DFT-PBEsol predicts that diffusion of V_Ta along the (11-22) twin interface in TaN (WC type) (remark: not checked against measurements; the defect probably lies lower away from the boundary) has a defect formation energy at the boundary minus that of the same defect in bulk TaN of -1.18 eV.